Computed values

gas-phase reaction Mo(NMe2)6 + H2O → Mo(NMe2)5(OH) + HNMe2
functional: ωB97M-V//PBE0-D3(BJ)
remark: not checked against measurements
reaction enthalpy at 298 K: -21.4 kJ/mol
Gibbs energy of reaction at 298 K and 1 bar: -40 kJ/mol
Gibbs energy of reaction at 500 K and 1 bar: -52 kJ/mol
Gibbs energy of reaction at 700 K and 1 bar: -63 kJ/mol

electron-induced loss of a singly charged chlorine cation from gas-phase SnFCl leaving neutral SnF and 2 free electrons
functional: r2SCAN-D4//ωB97X-D3(BJ)
remark: not checked against measurements
thermochemical threshold energy at 0 K: 17.12 eV

V_O near the Si4O5N2/Si(001) interface, within a-Si4O5N2, 2.8 Å beyond interface 1, first shell of 2 Si
functional: HSE
remark: one site in one model
net spin moment (charge state +2): 0.00 μB
shortest distance across the vacancy, Si-Si (charge state +2): 4.48 Å

cubic AlSc in Pm-3m, vacancy on the Al sublattice (V_Al)
functional: r²SCAN
relaxation volume (108-site supercell): -3.0 Å³

isolated neutral He–Na atom pair, lowest state identified, spin-unrestricted SCF
functional: scalar-relativistic r2SCAN
net number of unpaired spins (0.25 Å apart): 1
net number of unpaired spins (0.3 Å apart): 1
net number of unpaired spins (0.35 Å apart): 1
net number of unpaired spins (0.4 Å apart): 1
net number of unpaired spins (0.45 Å apart): 1
net number of unpaired spins (0.5 Å apart): 1

cubic AlPt in P2_13, Al_Pt antisite paired with an Pt interstitial, energetically most favorable configuration among those sampled
functional: PBEsol + dilute-defect thermodynamics with r2SCAN vibrations
remark: not checked against measurements
log10 of the equilibrium concentration per lattice site at 400 °C (stoichiometric crystal): -31.1
log10 of the equilibrium concentration per lattice site at 400 °C (0.2 at.% excess Al): -24.9
log10 of the equilibrium concentration per lattice site at 400 °C (0.2 at.% excess Pt): -35.4

amorphous phase of Si4O5N2, reaction Si-N + H2O → Si-OH + H-N of one molecule with one Si-N bond, one typical site, r(Si–N) = 1.76 Å, CN of attacked Si = 3 O + 1 N, CN of leaving N = 3 Si, θ(Si–N–Si) = 111°, 119° from the reacting bond
functional: PBE0-D3(BJ) on r2SCAN+rVV10 geometries
remark: barely checked against measurements; a learned potential made the glass; probably about 0.2 eV too low, to judge by coupled cluster on molecules; the highest of 2 saddles
transition-state energy (relative to the free gas and the empty glass): 1.55 eV
activation barrier (from the molecule's lowest state beside the bond): 1.82 eV

anatase TiO2 with 1 Sr for Ti and 2 Ta for Ti in 16 formula units, lowest arrangement found, stress-free, space group C2, the ideal anatase cell's axes a ≤ b, single domain at 0 K and fixed strain
functional: LDA
remark: the same calculation in r2SCAN+rVV10 missed its lab check
mean static permittivity: 39.7
static permittivity along a: 47.0
static permittivity along b: 47.0
static permittivity along c: 25.2

amorphous HfO2 with 6.7 OH per nm², reaction O-H* + HfCp(NMe2)3 → O-Hf(C5H5)(NMe2)2* + HNMe2 (HfCp(NMe2)3 = (cyclopentadienyl)tris(dimethylamido)hafnium) at a full inhibitor layer of methanesulfonic acid (bound by MeSO3H + OH* → CH3SO3* + H2O; 4.2 per nm²), 1.19 nm² cell
functional: r2SCAN+rVV10
remark: not checked against measurements; a higher saddle may lie on the way; an unconfirmed saddle; one patch of a glass that a learned potential made
transition-state energy (relative to the separated reactants): 1.85 eV
activation barrier (from the adsorbed state): 2.62 eV
shift of the transition-state energy by the inhibitor (inhibited less uninhibited surface, each at its best site): 3.58 eV

hydroxylated monoclinic ZrO2(-111) with 4.5 bridging OH nm⁻², reaction HfI4 → HfI3* + I*, supercell area 1.33 nm², p_gas = 10 Pa
functional: transition-state theory on ωB97M-V//r2SCAN+rVV10
remark: r2SCAN+rVV10 missed its lab check on sticking probabilities; includes a rearrangement of the surface; the product can fall back, so it assumes a further step that takes 1 s
log10 of the net rate per site in s⁻¹, ignoring competing reactions (150 °C): 0.5
log10 of the net rate per site in s⁻¹, ignoring competing reactions (250 °C): 0.5
log10 of the net rate per site in s⁻¹, ignoring competing reactions (350 °C): 0.4
log10 of the net rate per site in s⁻¹, ignoring competing reactions (450 °C): 0.4

antimony-doped silicon (Fd-3m) with a substitutional dopant concentration of 2.3×10²⁰ cm⁻³ (0.463 at.%), periodic dopants in charge state q = 0, undoped lattice parameters from r2SCAN
functional: r²SCAN
remark: not checked against measurements
change from spin-orbit coupling in the Fermi level's depth in the band (undoped host with as many electrons in rigid bands): 0.000 eV

amorphous InGaZnO4 (cooled at 3 K/ps), O atom (of a hydroxyl; neighbours Ga at 1.98 Å (which has 5 O), Ga at 2.04 Å (5 O), Zn at 2.40 Å (5 O); H at 0.963 Å; 0.96 Å from the defect) at interstitial H (charge -1; as a hydroxyl; nearest metals Ga at 2.6 Å, Ga at 2.6 Å, Zn at 3.1 Å, Zn at 3.1 Å and Zn at 3.2 Å)
functional: LAK on r2SCAN geometries
remark: such values missed their lab check; a learned potential made the glass; metals trap two of the electrons, and in HSE06 such forms are almost never as stable as charge +1; includes a lasting rearrangement of the glass
quadrupole coupling C_Q of ¹⁷O: -7.85 MHz
field-gradient asymmetry η: 0.47